Computed values

Cu3NbV2 (space group P4/mmm), in the unit cell of V2NbIr3 by HSEsol => calculated band gap 0.00 eV
AgCu7 (space group P-6m2), (10-10) biaxial strain, ε = +0.75% by MACE-MPA-0 (machine-learned potential) => volume 13.0 Å³ per atom
Ag3P11 (space group Cm) by SCAN => hole mass (harmonic mean over directions) 0.365 m_e
SnCoHf (space group P-62m) by PBEsol (remark: doubtful: the average over energy may be far from the value at the Fermi level itself, and can even change the other way) => density of states within about 0.2 eV of the Fermi level 0.313 states/eV per atom
VRh (space group Cmmm) by rSCAN => density of states within about 0.2 eV of the Fermi level 0.614 states/eV per atom, mean Fermi velocity 3.092 10⁵ m/s
LaH2Br (space group R-3m), +2.25% shear strain between [11-20] and [0001] by HSE06+D3 => calculated smallest direct gap 3.546 eV, energy relative to the unstrained cell 0.145 meV/atom, shear stress 0.109 GPa
Al5Ag (space group P-3m1) by EAM (force field) => volume 16.6 Å³ per atom
Hf2Ge (space group I4/mcm), uniaxially strained by +3% along [110] by vdW-DF3-opt1 (remark: doubtful) => energy relative to the unstrained cell 9.931 meV/atom
SnMg2Pb2Se5 (space group R3m) by PET-MAD-S 1.6 (machine-learned potential) (remark: without LO-TO splitting) => top optical phonon 274 cm⁻¹
Al6AgNiPt2 (space group P3m1) by HSE06 => energy of formation -0.75 eV per atom
Ni3PtFe2 (space group P4/mmm), (001) biaxial strain, ε = -2.4% by r2SCAN => density of states within about 0.2 eV of the Fermi level 0.847 states/eV per atom, spin polarisation near the Fermi level -59.26 %, largest spin moment on one atom 2.900 μB
GST124 (space group I-4m2) by rev-vdW-DF2 => energy of formation -0.01 eV per atom [experiment: GeSb2Te4 (phase not stated): formation enthalpy = -92 kJ/mol, or -0.136 eV/atom]